First-principles data

* trigonal Br6CdCsSc in #149: MACE-MPA-0 (machine-learned potential) bulk modulus K 12 GPa
* rhombohedral ordered Zn0.2Cd0.8S0.4Te0.6 in #160: PBEsol bulk modulus K 49 GPa
* orthorhombic Al2Ga2LuTi2 in #44: PBEsol bulk modulus K 105 GPa
* hexagonal AsC2SbTa4 in #187: MACE-MPA-0 (machine-learned potential) bulk modulus K 216 GPa
* Mg3Ir2RhAl3 in P-62m: PET-OMAD-S (machine-learned potential) bulk modulus K 127 GPa
* SrPdCuGe2 in I-4m2: PBEsol bulk modulus K 86 GPa
* tetragonal Ag2CaGaS4 in #121: PBEsol bulk modulus K 62 GPa
* monoclinic AsNb3Si5 in #5: HISS bulk modulus K 197 GPa